Calculated properties

At the r2SCAN level, LiBaAlF6 (space group P312) shows an a of 5.120 Å, a cell parameter along the c axis of 5.497 Å, a mass density of 3.795 g cm⁻³, a mean nearest-neighbor separation of 1.923 Å and a closest atom–atom distance of 1.814 Å.